DFT results

Within LAK ΔSCF on r2SCAN geometries, a Ga atom (with a share of the trapped electrons; neighbours O at 1.86, 1.89 and 1.91 Å; nearest metal Ga at 2.57 Å; 1.57 Å from the defect) at an O vacancy (charge 0; the missing O was bonded to 2 Ga and 1 Zn; nearest metals Ga at 1.4 Å, Ga at 1.6 Å, Zn at 2.2 Å, Ga at 3.3 Å and In at 3.3 Å) in low-density amorphous structure of InGaZnO4 at 5.24 grams per cubic centimetre (remark: not checked against measurements; a learned potential made the glass) is found to have a core-level Ga 2p binding-energy shift (relative to its element's mean in the defect-free film) of -0.40 eV. Within HSE06 ΔSCF on r2SCAN geometries, a Ga atom (with a share of the trapped electrons; neighbours O at 1.90, 1.96 and 1.99 Å; nearest metal Ga at 2.49 Å; 1.62 Å from the defect) at an O vacancy (charge 0; the missing O was bonded to 3 Ga; nearest metals Ga at 1.6 Å, Ga at 1.6 Å, Ga at 3.0 Å, Ga at 3.1 Å and Ga at 3.8 Å) in amorphous Ga2O3 (remark: not checked against measurements; a learned potential made the glass) is found to have a core-level Ga 2p binding-energy shift (relative to its element's mean in the defect-free film) of -0.10 eV. A Ga atom (neighbours O at 1.84, 1.92, 1.96 and 1.99 Å; H at 1.80 Å; nearest metal Zn at 2.87 Å; 1.8 Å from the defect) at an O vacancy holding one H (charge +1; as H on metal; the missing O was bonded to 2 In and 1 Ga; nearest metals Ga at 1.8 Å, In at 2.1 Å, In at 2.2 Å, Ga at 3.1 Å and Ga at 3.2 Å) in amorphous In-Ga-Zn-O (In:Ga:Zn = 1:3:2) was studied in HSE06 ΔSCF on r2SCAN geometries (remark: not checked against measurements; a learned potential made the glass; without the cell's charged background, about 0.2 eV higher per unit of positive charge), where its core-level Ga 2p binding-energy shift (relative to its element's mean in the defect-free film) equals 0.81 eV. Within r2SCAN ΔSCF, a Ga atom (with a share of the trapped electrons; neighbours O at 1.83, 1.93 and 2.08 Å; nearest metal In at 2.61 Å; 4.43 Å from the defect) at interstitial H (charge -1; as a hydroxyl; nearest metals Ga at 2.3 Å, In at 2.6 Å, In at 2.7 Å, Ga at 2.7 Å and In at 2.9 Å) in amorphous In-Ga-Zn-O (In:Ga:Zn = 2:2:1) (remark: not checked against measurements; a learned potential made the glass; the structure isn't a minimum in HSE06; metals trap two of the electrons, and in HSE06 such forms are almost never as stable as charge +1; without the cell's charged background, about 0.2 eV higher per unit of positive charge) is found to have a core-level Ga 2p binding-energy shift (relative to its element's mean in the defect-free film) of -0.42 eV. A Ga atom (with a share of the trapped electrons; neighbours O at 1.83, 1.87 and 1.91 Å; nearest metal Ga at 2.64 Å; 1.58 Å from the defect) at an O vacancy (charge 0; the missing O was bonded to 1 In and 2 Ga; nearest metals Ga at 1.6 Å, Ga at 1.6 Å, In at 2.1 Å, Zn at 3.2 Å and In at 3.2 Å) in amorphous In-Ga-Zn oxide (In:Ga:Zn = 2:1:1) was studied in r2SCAN ΔSCF (remark: not checked against measurements; a learned potential made the glass), where its core-level Ga 2p binding-energy shift (relative to its element's mean in the defect-free film) equals -0.18 eV. A Ga atom (with a share of the trapped electrons; neighbours O at 1.82, 1.91 and 1.92 Å; nearest metal In at 2.69 Å; 1.37 Å from the defect) at an O vacancy (charge 0; the missing O was bonded to 1 In, 1 Ga and 1 Zn; nearest metals Ga at 1.4 Å, Zn at 2.0 Å, In at 2.0 Å, In at 3.3 Å and Zn at 3.4 Å) in amorphous In-Ga-Zn-O (In:Ga:Zn = 2:3:1) was studied in LAK ΔSCF on r2SCAN geometries (remark: not checked against measurements; a learned potential made the glass), where its core-level Ga 2p binding-energy shift (relative to its element's mean in the defect-free film) equals -0.25 eV. Within HSE06 ΔSCF on r2SCAN geometries, a Ga atom (neighbours O at 1.81, 1.82, 1.86 and 1.91 Å; nearest metal Ga at 3.20 Å) in amorphous In-Ga-Zn-O (In:Ga:Zn = 2:1:2) (defect-free, quenched sample 1) (remark: not checked against measurements; a learned potential made the glass) is found to have a core-level Ga 2p binding-energy shift (relative to its element's mean in the defect-free film) of 0.30 eV. Within HSE06 ΔSCF on r2SCAN geometries, the nitrogen–gallium complex (N_O–Ga_Al) in sapphire (alumina) (charge -1, atom: Ga with 1 N at 1.83 Å and 5 O at 1.92 to 2.13 Å, part of the defect) (remark: such values missed their lab check, which had only other elements) is found to have a core-level Ga 2p binding-energy shift (relative to Ga on Al's site at charge 0) of -1.06 eV.